Simulation summary

compound & case & theory & remark & quadrupole coupling C_Q of ¹⁷O [MHz] & field-gradient asymmetry η \\
\hline
underdense amorphous InGaZnO$_{4}$ of density 5.53 g/cm³ & O atom (neighbours Zn at 1.93 Å (which has 4 O), Zn at 1.97 Å (4 O), Zn at 2.00 Å (4 O), Zn at 2.01 Å (5 O); 3.9 Å from the defect) at an O vacancy holding one H (charge -1; as H on metal; the missing O was bonded to 1 In, 2 Ga and 1 Zn; nearest metals Ga at 1.8 Å, In at 2.5 Å, Ga at 2.5 Å, Zn at 2.7 Å and Zn at 2.9 Å) & r2SCAN & such values missed their lab check; a learned potential made the glass; it may ionize in a larger cell; metals trap two of the electrons, and in HSE06 such forms are almost never as stable as charge +1; includes a lasting rearrangement of the glass; the sign means little, as η is near 1 & -1.77 & 0.84 \\